Calculated properties

Calculations on free holes in tetragonal TaO(PO₄) with r²SCAN with spin–orbit coupling yield a thermoelectric power at 900 K and a carrier density of 1e+18 cm⁻³ of 853 μV/K, a thermoelectric power at 900 K and a carrier density of 1e+19 cm⁻³ of 654 μV/K, a thermoelectric power at 900 K and a carrier density of 1e+20 cm⁻³ of 456 μV/K and a thermoelectric power at 900 K and a carrier density of 1e+21 cm⁻³ of 259 μV/K.